Calculated properties

r2SCAN gives a neutral Se vacancy in Cu2BiInSe4 [I-42m] (32-atom cell, from the pure elements) an E<sub>f</sub> of 1.72 eV.
optB88-vdW gives the Si<sub>Ga</sub> defect in NbCr<sub>4</sub>Ga [F-43m] (1 in 4) (remark: doubtful: it includes the strain energy of another functional's geometry) a substitution energy E<sub>sub</sub> of -0.16 eV.